First-principles data

PbSi2 [P2/m] was studied in r2SCAN, where its mean distance from the Pb site to its 4 nearest neighbours equals 2.707 Å.